| crystal | space group | method | remark | energy of mixing from Cs3AuI2 and Cs3AuBr2 in the Immm structure [meV/atom] |
|---|---|---|---|---|
| monoclinic Cs6Au2I3Br | C2 | MN15 | doubtful: it includes the strain energy of another functional's geometry | 1.971 |